Task: estimate the DFT (PBEsol) result for a neutral Zn-on-Cr antisite (ZnCr) in cubic Cr4MnS8Zn [#216] (28-atom cell, from the pure elements).
Answer: formation energy 1.03 eV

Q: What does HSE06 hybrid DFT give for the neutral Cu vacancy (VCu) (site 7 of 7) in orthorhombic AlCu14Sn [#38] (48-atom cell, from the pure elements) (remark: doubtful: it includes the strain energy of another functional's geometry)?
A: The formation energy is 0.76 eV.

Task: estimate the HSE06 hybrid DFT result for the neutral Pt vacancy (VPt) in tetragonal IrPt2Zr [#123] (32-atom cell, from the pure elements) (remark: doubtful: it includes the strain energy of another functional's geometry).
Answer: formation energy 2.87 eV

Task: estimate the DFT-LDA result for neutral interstitial H (H_i) in orthorhombic C5Si3Ti2 [#44] (50-atom cell, from the pure elements) (remark: doubtful: it includes the strain energy of another functional's geometry).
Answer: formation energy 0.05 eV

Task: estimate the r2SCAN meta-GGA result for the neutral Zn vacancy (VZn) (site 1 of 2) in tetragonal Co2HfIr2TiZn2 [#115] (32-atom cell, from the pure elements).
Answer: formation energy 2.95 eV

Q: What does DFT (PBEsol) give for a neutral Si-on-Pd antisite (SiPd) in orthorhombic HfPdSi [#62] (24-atom cell, from the pure elements)?
A: The formation energy is 1.78 eV.

Task: estimate the r2SCAN meta-GGA result for a neutral Mg-on-Y antisite (MgY) in rhombohedral MgO6SiY2 [#148] (40-atom cell, from the pure elements).
Answer: formation energy 5.48 eV

Task: estimate the DFT (PBEsol) result for a neutral La-on-Y antisite (LaY) in tetragonal Ga4La3Y [#123] (32-atom cell, from the pure elements).
Answer: formation energy 0.16 eV

Q: What does r2SCAN meta-GGA give for a neutral Ti vacancy in Ti2Pt2Pd [P4/mbm] (30-atom cell, from the pure elements)?
A: The formation energy is 2.90 eV.

Task: estimate the DFT (PBEsol) result for a neutral Si vacancy (site 7 of 7) in Si7C5 [Pm] (24-atom cell, C-rich).
Answer: formation energy 1.82 eV

Task: estimate the HSE06 hybrid DFT result for a neutral H interstitial in In3BN4 [P-43m] (64-atom cell, from the pure elements) (remark: doubtful: it includes the strain energy of another functional's geometry).
Answer: formation energy -0.52 eV

Q: What does DFT (PBEsol) give for a neutral C vacancy (2-fold site) in PbC4O4 [I41/amd] (36-atom cell, from the pure elements)?
A: The formation energy is 1.70 eV.